Simulation summary

alpha-Al2O3 (R-3c), interstitial Fe, charge -1, spin 1/2, about C1 symmetry, nucleus: Fe with 3 O at 1.86 to 2.08 Å and 3 Al at 2.14 to 2.26 Å, part of the defect and with the most spin; r2SCAN on HSE06 geometries (remark: transition-metal guests' couplings missed their lab check; this charge is never the stable one; the orbital term is left out, and may be large); isotropic ⁵⁷Fe hyperfine coupling a: -28.3 MHz; axial ⁵⁷Fe hyperfine coupling b (A∥ = a + 2b): -15.1 MHz
nitrogen adatom on the silicon-terminated NbSi₂(10-12) surface; optB88-vdW//rev-vdW-DF2 (remark: the same calculation in rev-vdW-DF2 missed its lab check; the surface itself rearranges); formation energy (against NH3(g) and H2(g)): -0.53 eV
Ga₂NiLa (Cmmm, orthorhombic), after r2SCAN structural relaxation, unit cell with a < c < b; hybrid DFT (HSE06); mean Fermi velocity: 5.59 ×10⁵ m/s
a shorted capacitor of polar (Pca21) Hf0.5Zr0.5O2 (001) between Mo(110) electrodes, 8 cation planes thick, ordered alloy, bcc Mo strained to fit the film, abrupt single-domain model, polarization counted from cubic fluorite, with La in place of all the outermost cations and 1/2 O removed for each outermost cation at its top interface, at the bottom electrode; PBEsol on r2SCAN+rVV10 geometries (remark: the same calculation in r2SCAN+rVV10 missed its lab check; includes any change in the interface's bonding); change in the electron barrier on polarization switching (pointing away from the electrode minus toward it): 0.14 eV
α-cristobalite SiO2(101) with 4.9 single silanols per nm², Cl atom (in Cl3HfOZn; bonded to Hf; one of 3 alike) of the adsorbed product of the step Zn-O-H* + HfCl4 → Zn-O-HfCl3* + HCl (earlier: ZnMe2 binds at O-H and loses Me as CH4, then H2O replaces the grafted group's Me with OH, releasing CH4), coverage 0.61 per nm²; r2SCAN ΔSCF on r2SCAN+rVV10 geometries (remark: not checked against measurements; the product may have lower forms); core-level Cl 2p3/2 binding-energy shift (relative to Cl bonded to Hf in gaseous HfCl4): -1.06 eV; initial-state part of the Cl 2p3/2 shift (relative to Cl bonded to Hf in gaseous HfCl4): -0.45 eV; final-state (screening) part of the Cl 2p3/2 shift (relative to Cl bonded to Hf in gaseous HfCl4): -0.61 eV
the gas-phase reaction GeF4(PH3) → GeF4 + PH3; ωB97M(2)//PBE0-D3(BJ) (remark: not checked against measurements); bond dissociation enthalpy at 298 K: 5.7 kJ/mol
clean Co(0001) surface, reaction Ru(EtCp)(NC4H4) → C11H12NRu* + H* (by C-H scission; Ru(EtCp)(NC4H4) = (ethylcyclopentadienyl)(pyrrolyl)ruthenium), 0.84 nm² supercell; optB88-vdW//r2SCAN+rVV10 (remark: r2SCAN+rVV10 missed its lab check on barriers; a higher saddle may lie on the way; crowded by its periodic images); transition-state energy (relative to the separated reactants): -1.45 eV
the reaction CH2C(CH2)CHO* + O* → CH2C(CH2)CO* + OH* on Ru(10-11); harmonic transition-state theory on optB88-vdW//rev-vdW-DF2 (remark: the same calculation in rev-vdW-DF2 missed its lab check on barriers); log10 of the forward rate constant in s⁻¹ (200 °C, per site at unit coverages): -0.9; log10 of the forward rate constant in s⁻¹ (300 °C, per site at unit coverages): 1.6; log10 of the forward rate constant in s⁻¹ (400 °C, per site at unit coverages): 3.3; log10 of the backward rate constant in s⁻¹ (300 °C, per site at unit coverages): 5.2
4H-silicon carbide (P6₃mc, hexagonal), Cl-vacancy pair (ClC–VSi), polytype 4H, defect charge +1, total spin 1, occupying hexagonal silicon and quasicubic carbon lattice sites, point group close to Cs; PBEsol on HSE06 geometries (remark: such values missed their lab check; not corrected for spin contamination); zero-field splitting D (spin-spin part only): 1634 MHz; size of the zero-field splitting E (spin-spin part only): 186 MHz
low-density a-InGaZnO₄ model with ρ = 5.53 g·cm⁻³, Ga atom (bonded to 4 O; 3.51 Å from the defect) at an O vacancy (charge 0; the missing O was bonded to 1 In, 1 Ga and 2 Zn; nearest metals Ga at 1.6 Å, Zn at 1.8 Å, In at 2.2 Å, Zn at 2.6 Å and Ga at 3.5 Å); HSE06 on r2SCAN geometries (remark: such values missed their lab check; a learned potential made the glass); quadrupole coupling C_Q of ⁷¹Ga: -7.8 MHz
monoclinic HfO2 (P21/c), Sn on Hf's site next to a vacancy of Hf, in the lowest form on its migration path; DFT (PBEsol) (remark: a rival form or path lies close; not checked against measurements); relaxation volume (charge -4, Fermi level at the valence band top): 14.1 Å³; relaxation volume (charge -4, Fermi level at the conduction band bottom): 8.1 Å³
W(110) slab, initially bare, with O surface coverage of 14.2 atoms per square nanometre, removal of one surface atom as WO2(g), 0.85 nm² surface cell; r2SCAN+rVV10 (remark: not checked against measurements; an upper bound); removal energy (at the easiest site found, with any ligands taken from the surface): 10.09 eV
aqueous [Zn(NH3)(OH)(H2O)4]⁺, octahedral, singlet; ωB97M-V/SMD//B3LYP-D4 with 12 explicit outer waters; total intrinsic atomic orbital charge on the outer waters: 0.15 e
gold (Fm-3m, cubic), bound vacancy–oxygen pair, O in 3-fold Au coordination; DFT (r2SCAN); vibrational energy ħω of O in the fixed host (lowest of three modes): 34 meV; vibrational energy ħω of O in the fixed host (middle of three modes): 38 meV; vibrational energy ħω of O in the fixed host (highest of three modes): 38 meV
gas-phase dissociative ionization e⁻ + TeMe(NCO) → TeMe⁺ + NCO + 2 e⁻; CCSD(T)//ωB97X-D3(BJ) (remark: not checked against measurements); thermochemical threshold energy at 0 K: 10.92 eV
dissociation of MoSCl into MoCl and S in the gas phase; B2GP-PLYP-D3(BJ)//ωB97X-D3(BJ) (remark: not checked against measurements); bond dissociation energy at 0 K: 4.49 eV
TaI₅(a) → TaI₄(a) + I(a) on the Si-terminated (10-12) face of TaSi₂; RPBE//rev-vdW-DF2 (remark: the saddle has no imaginary mode on a rigid slab; the saddle is mainly another motion than the bond's breaking; further bonds break past the saddle); activation barrier from the adsorbed reactant: 0.13 eV; energy of the transition state relative to the gas-phase reactant: -0.68 eV
Sn₄Cu₄Y₃ (Immm, orthorhombic), structure optimized with r2SCAN, axes chosen so that c > b > a; HSE06 + Boltzmann transport with a constant mean free path (remark: the same calculation in r2SCAN missed its lab check; so anisotropic that a polycrystal's value can lie far from the mean); apparent carrier density from the size of the mean Hall coefficient at 295 K: 0.575 ×10²² cm⁻³; Hall mobility at 295 K per nm of mean free path: 3.23 cm²/(V s)
bilayer of α-In2Se3-type Ga2Se3 (fourfold side up) on α-In2Se3-type Ga2Se3 (fourfold side down) midway between AbBcA BaCcB and AbBcA CbAaC stacking, stacking notation starts at the bottom, capitals mark anions; HSE06-D3(BJ) on r2SCAN+rVV10 geometries (remark: not checked against measurements; sensitive to the layer spacing, which this method didn't relax); energy relative to AbBcA BaCcB stacking: 26.98 meV per unit cell
gas-phase reaction Sb(vinyl)3 → Sb(vinyl)2 + vinyl; a collision-limit estimate on ωB97M(2)//PBE0-D3(BJ) (remark: not checked against measurements); log10 of an upper bound on the high-pressure rate constant in s⁻¹ (200 °C): -11.5; log10 of an upper bound on the high-pressure rate constant in s⁻¹ (300 °C): -6.2; log10 of an upper bound on the high-pressure rate constant in s⁻¹ (400 °C): -2.5
the gas-phase dissociation AlMeEt⁺ → AlMe⁺ + C2H5; ωB97M-V//ωB97X-D3(BJ) (remark: not checked against measurements); dissociation energy at 0 K: 3.30 eV
H-covered Si(001)-2×1, reaction SnH4(g) + H* → SnH3* + H2(g) (exchange with a surface group; the molecule's Sn atom gives one of its own H atoms to the leaving group, and takes the surface's) at a surface Si atom, 2.36 nm² cell; transition-state theory on rev-vdW-DF2//r2SCAN+rVV10 (remark: not checked against measurements); log10 of the rate of crossing the barrier in s⁻¹ (from the gas at 1 Torr, per free site, 400 °C): -7.8; log10 of the rate of crossing the barrier in s⁻¹ (from the gas at 1 Torr, per free site, 600 °C): -4.9; log10 of the rate of crossing the barrier in s⁻¹ (from the gas at 1 Torr, per free site, 800 °C): -2.9; log10 of the rate of crossing the barrier in s⁻¹ (from the gas at 1 Torr, per free site, 1000 °C): -1.6; log10 of the rate constant of crossing the barrier in s⁻¹ (from the adsorbed state, 400 °C): 0.5
tetragonal (P4mm) BaTiO₃(001) sandwiched between SrO-terminated SrRuO₃(001) electrodes under short-circuit conditions, TiO₂-terminated film of 17 cation planes under -0.6% biaxial strain, cubic perovskite SrRuO₃ electrodes coherently strained to the film, sharp interfaces, monodomain; LDA on r2SCAN+rVV10 geometries (remark: not checked against measurements; sensitive to spin; a band edge may be pinned at the Fermi level); out-of-plane electric field in the film (negative if it opposes the polarization): -2.5 MV/cm
diamond-cubic germanium (Fd-3m, cubic), Mo on a lattice site (MoGe), uncharged, 2 unpaired e⁻; DFT (r2SCAN); displacement of Mo from the lattice site: 0.00 Å
first transition state in the aqueous oxidation of the Ge-Si bond of Ge(SiH3)2(OH)-SiH3 (a cluster model of SiGe) by H2O2, 3 further explicit waters, etchant at 1 mol/L, multistep oxidation; at this point: Si-O forms and 2 H transfers; B3LYP-D4/C-PCM; Ge-Si distance (bond to the leaving group): 2.406 Å; magnitude of the imaginary frequency: 650 cm-1
an isolated pair of neutral Li and Sr atoms, lowest electronic state found, spin-unrestricted; scalar-relativistic PBE0 (remark: unlike r2SCAN's); net number of unpaired spins (0.8 Å apart): 1; net number of unpaired spins (0.9 Å apart): 1; net number of unpaired spins (1 Å apart): 1; net number of unpaired spins (1.1 Å apart): 1; net number of unpaired spins (1.2 Å apart): 1; net number of unpaired spins (1.3 Å apart): 1
calcium monosilicide (Cmcm, orthorhombic), Ca-rich by 0.2 at.%; RPBE + transition-state theory with r2SCAN vibrations (remark: the same calculation in r2SCAN missed its lab check on diffusion in compounds; a lower path may exist); Arrhenius activation energy at 300 °C of the net-transport (not tracer) diffusivity of whole formula units (along c): 1.29 eV; log10 of the net-transport (not tracer) diffusivity of whole formula units in cm²/s at 100 °C (along c): -25.6; log10 of the net-transport (not tracer) diffusivity of whole formula units in cm²/s at 300 °C (along c): -19.4; log10 of the net-transport (not tracer) diffusivity of whole formula units in cm²/s at 400 °C (along c): -17.7
gaseous CFCl2I, name: dichlorofluoroiodomethane; B2GP-PLYP-D3(BJ)//ωB97X-D3(BJ) (remark: not checked against measurements); vertical electron affinity: 0.43 eV; adiabatic electron affinity: 1.58 eV; anion vertical detachment energy: 2.66 eV
reaction Ni(O₂CH)(g) → Ni(g) + O₂CH(g); PBE0-D3(BJ)//ωB97X-D3(BJ) (remark: not checked against measurements); bond dissociation energy at 0 K: 3.86 eV
hexagonal gallium(III) nitride, Al-vacancy pair (AlGa–VGa), charge -1, spin 1, about C1 symmetry, nucleus: Ga with 4 N at 1.92 to 1.96 Å, 1.92 Å from the atom with the most spin, the 2nd highest in isotropic coupling's size of 3 such; PBEsol on HSE06 geometries (remark: the isotropic part lacks core polarization); isotropic ⁶⁹Ga hyperfine coupling a: -41.1 MHz; axial ⁶⁹Ga hyperfine coupling b (A∥ = a + 2b): 0.65 MHz
non-crystalline In-Ga oxide of metal composition In:Ga = 1:1, O atom (bonded to 1 In and 3 Ga; 3.17 Å from the defect) at an O vacancy (charge 0; the missing O was bonded to 3 In and 1 Ga; nearest metals Ga at 1.7 Å, In at 2.0 Å, In at 2.5 Å, In at 2.7 Å and In at 3.2 Å); DFT (r2SCAN) (remark: such values missed their lab check; a learned potential made the glass; it may ionize in a larger cell); quadrupole coupling C_Q of ¹⁷O: -2.67 MHz; field-gradient asymmetry η: 0.83
gas-phase DEA pathway of SnH₃(NiPr₂) with SnH₃⁻ as the ionic fragment and NiPr₂ as the neutral fragment; r2SCAN-D4//ωB97X-D3(BJ) (remark: not checked against measurements); thermochemical threshold energy at 0 K: 0.34 eV